Formula & System & Method & Remark & Result \\
\hline
Br-terminated Ge(100)-(2×1) (one Br per dimer atom) & etch step (*Ge)GeBr3 + HBr(g) → *GeH + GeBr4(g) (HBr breaking the last Ge-Ge back bond; once the site has reacted with 2 Br2), lateral cell size: 1.28 nm² & RPBE//r2SCAN+rVV10 & r2SCAN+rVV10 missed its lab check on barriers; a barrierless path may exist; a higher saddle may lie on the way; includes the strain of a crowded layer; other bonds change too; the saddle covers only a later part of the step & activation barrier (from the start of the path) 1.51 eV; transition-state energy (relative to the separated reactants) -0.94 eV \\
α-cristobalite SiO2(101) slab with 4.9 single Si–OH groups per square nanometer of surface & reaction B-O-H* + TiCl4 → B-O-TiCl3* + HCl (next cycle's ligand exchange; following O-H* + BCl3 → O-BCl2* + HCl and then O-BCl2* + H2O → O-BCl(OH)* + HCl and then O-BCl(OH)* + H2O → O-B(OH)2* + HCl; the grafted B is bonded to one O of the surface), computational cell spanning 1.63 nm^2 & r2SCAN+rVV10 & this method missed its lab check on barriers & activation barrier (from the adsorbed state) 0.88 eV; transition-state energy (relative to the separated reactants) 0.17 eV; reverse barrier (from the adsorbed products) 0.30 eV; overall barrier (largest rise from any state to a later one, desorption included) 0.97 eV \\
β-Si3N4(0001) surface with 6.0 NH2 and 6.0 NH groups per nm² & etch step (*N)2(*NH)SiF + HF(g) + HF(g) → (*N)(*NH)SiF2 + *NH + HF(g) (HF breaking the Si-N back bond (to *N), with a second HF as the proton's relay), in-plane supercell area: 1.50 nm2 & RPBE//r2SCAN+rVV10 & r2SCAN+rVV10 missed its lab check on barriers; a barrierless path may exist; a higher saddle may lie on the way; the saddle covers only part of the step & activation barrier (from the adsorbed state) 1.86 eV; transition-state energy (relative to the separated reactants) 0.82 eV; reverse barrier (from the adsorbed products) 0.02 eV \\
OH-terminated Si(111) (one OH per top-layer Si) & etch step (*Si)3Si(OH) + HF(g) + HF(g) → (*Si)2SiF(OH) + *SiH + HF(g) (HF breaking the Si-Si back bond, with a second HF as the proton's relay), lateral cell size: 1.15 nm² & RPBE//r2SCAN+rVV10 & r2SCAN+rVV10 missed its lab check on barriers & activation barrier (from the adsorbed state) 2.06 eV; transition-state energy (relative to the separated reactants) 1.23 eV; reverse barrier (from the adsorbed products) 1.39 eV \\